1. gaseous AsH2, name: arsenic dihydride: CCSD(T)//ωB97X-D3(BJ) adiabatic ionization energy (AIE) 9.35 eV
2. gaseous Mo(C4H6)(CO)2, name: (butadiene)dicarbonylmolybdenum: B2GP-PLYP-D3(BJ)//ωB97X-D3(BJ) (remark: not checked against measurements; a ground state's spin is unsure) adiabatic ionization energy (AIE) 7.28 eV
3. gaseous RhI4, name: rhodium tetraiodide: PBE0-D3(BJ)//ωB97X-D3(BJ) (remark: not checked against measurements; a ground state's spin is unsure) ionization energy (adiabatic, cation rearranged) 8.52 eV, adiabatic electron affinity (AEA) 3.87 eV
4. gaseous B(CF3)Cl, name: chloro(trifluoromethyl)boron: ωB97M-V//ωB97X-D3(BJ) (remark: not checked against measurements) adiabatic ionization energy (AIE) 8.04 eV
5. gaseous GeF3Cl, name: chlorotrifluorogermane: ωB97M-V//ωB97X-D3(BJ) (remark: not checked against measurements) adiabatic ionization energy (AIE) 12.66 eV, vertical first electron affinity 0.22 eV, adiabatic electron affinity (AEA) 1.73 eV, anion VDE 3.74 eV
6. gaseous CdI2, name: cadmium diiodide: r²SCAN-D4//ωB97X-D3(BJ) (remark: not checked against measurements) adiabatic ionization energy (AIE) 9.07 eV, adiabatic electron affinity (AEA) 1.74 eV
7. gaseous BMe2(NMe2), name: (dimethylamino)dimethylborane: B2GP-PLYP-D3(BJ)//ωB97X-D3(BJ) (remark: not checked against measurements) adiabatic ionization energy (AIE) 8.37 eV
8. gaseous SiCl(C2H4), name: chloro(ethylene)silicon: ωB97M-V//ωB97X-D3(BJ) (remark: not checked against measurements) ionization energy (adiabatic, cation rearranged) 7.08 eV
9. gaseous BHCl, name: chlorohydridoboron: ωB97M-V//ωB97X-D3(BJ) adiabatic ionization energy (AIE) 7.43 eV
10. gaseous SePh, name: phenylselenium: ωB97M-V//ωB97X-D3(BJ) (remark: not checked against measurements) adiabatic ionization energy (AIE) 8.25 eV
11. gaseous CdF2, name: cadmium difluoride: CCSD(T)//ωB97X-D3(BJ) (remark: not checked against measurements) adiabatic ionization energy (AIE) 12.97 eV, vertical first electron affinity 0.63 eV, adiabatic electron affinity (AEA) 1.36 eV, anion VDE 2.53 eV
12. gaseous TiFCl3, name: trichlorofluorotitanium: CCSD(T)//ωB97X-D3(BJ) (remark: not checked against measurements) adiabatic ionization energy (AIE) 11.55 eV, vertical first electron affinity 2.00 eV